Computed values

wurtzite zinc oxide, V_Zn-Mg_Zn associate, charge -1, spin 1/2, about Cs symmetry, nucleus: Zn with 4 O at 1.96 to 1.99 Å, 4.81 Å from the atom with the most spin, mean of 2 alike by HSE06 => net spin on the atom (in its Voronoi cell) 0.001 electrons, net p spin on the atom (in its PAW sphere) 0.001 electrons, net d spin on the atom (in its PAW sphere) 0.001 electrons